PBE run on CaZn2Si2 in Imm2, (100) surface plane, 6.1 Å thick film finished: mean density of states in a window of roughly ±0.2 eV centred on E_F = 0.380 states/eV per atom
r2SCAN run on Sr3AsBr3 in Pm-3m finished: cell parameter a = 6.257 Å
PET-OMat-S+D3(BJ) (machine-learned potential) run on HfSnS2Se2 in Pm finished: arithmetic mean of the Voigt and Reuss shear moduli = 17.72 GPa, Young's modulus (Voigt–Reuss–Hill average) = 45.08 GPa, Poisson's ratio ν_H in the Hill approximation = 0.272
PBE run on Ta2VN3 in P3, Ti substituting for Ta (site 2 of 4), 25% Ti finished: mean density of states in a window of roughly ±0.4 eV centred on E_F = 0.183 states/eV per atom
PBE+D3(BJ) run on Ga5AlN3P3 in P3m1, neutral Ga monovacancy (site 5 of 5), 48-atom supercell finished: theoretical gap between the highest occupied and lowest unoccupied levels = 0.000 eV
HSE06@PBE run on ordered Ga0.5Al0.5N in Pmn21, (100) surface plane, 9.5 Å thick film finished: theoretical direct band gap = 3.592 eV
SCAN run on Ge4Si3C in Cm, (010) surface plane, 7.5 Å thick film (remark: doubtful: it includes the strain energy of another functional's geometry) finished: surface energy γ = 1.01 J/m²
PBEsol run on ordered Sn0.2Ge0.8Se0.4Te0.6 in Cm, (010) surface plane, 4.1 Å thick film finished: surface energy γ = 0.28 J/m²
LDA run on NbWSe4 in P-6m2 finished: mean density of states in a window of roughly ±0.4 eV centred on E_F = 0.417 states/eV per atom
RPBE+D3 run on ordered As2Te0.5Se2.5, sheet (remark: doubtful) finished: E_vac − E_CBM = 3.60 eV
PBEsol run on Zn4TiSiO8 in F-43m finished: crystal density = 5.424 g/cm3, average nearest-neighbour interatomic distance = 1.839 Å, cell parameter a = 8.292 Å, Zn–neighbour distance averaged over the 6 closest atoms = 2.099 Å
PBE+D4 run on CuGaAsBr in R3m, (11-20) surface, 4.1 Å film finished: E_vac − E_CBM = 3.53 eV
PBE run on Al3GaPN3 in P63mc finished: electron band mass = 0.19 m_0
PET-OMat-S (machine-learned potential) run on Cs2PtC2 in P-3m1, neutral C monovacancy, 30-atom supercell, referenced to the pure elements finished: defect formation enthalpy ΔH_f = 4.20 eV
LDA run on Fe2P-type Pd2Ge finished: formation energy = -0.58 eV per atom
r2SCAN run on ordered Ga0.5Al0.5As0.5Sb0.5 in P3m1, (11-20) surface plane, 6.3 Å thick film finished: IP = 5.26 eV
r2SCAN run on Re3Co, (10-10) film, approximately 9 Å thick, with Mo on the outermost Re sites finished: WF = 4.16 eV
PBE run on ferroelectric lithium metaniobate, (11-20) surface plane, 7.8 Å thick film finished: IP = 7.17 eV
r2SCAN run on LuAl3O6 in R3, In incorporated on the Lu sublattice, sublattice concentration 1/4 finished: cell parameter a = 4.985 Å, lattice parameter c = 13.24 Å, average bond length at the dopant site (6 nearest neighbors) = 2.191 Å, ΔV/V (per-atom volumes) = -0.176 %
PBEsol run on ZrPtSi in Pnma, (001) surface plane, 15.1 Å thick film finished: WF = 3.97 eV
rVV10 run on orthorhombic Sb2Se3 in Pnma, sheet, 1 layer finished: theoretical direct band gap = 0.843 eV; vs measured: bulk Sb2Se3 (orthorhombic, Pnma): smallest direct gap 1.17 eV (298 K)
PBE+D3(BJ) run on Bi2Sb2Se3TeS2 in Pm, sheet, 2 layers finished: average nearest-neighbour interatomic distance = 2.814 Å, thickness between the outermost atoms = 16.80 Å, avg. interlayer spacing = 9.576 Å
HSE06@PBE run on GaAlO3 in Cc, (010) surface plane, 11.2 Å thick film finished: E_vac − E_CBM = 3.57 eV
PBE run on IrCo2 in P-3m1 finished: polycrystalline longitudinal elastic wave velocity v_l = 5.443 km/s, polycrystalline transverse sound velocity = 3.056 km/s, Debye characteristic temperature from elastic data = 437.0 K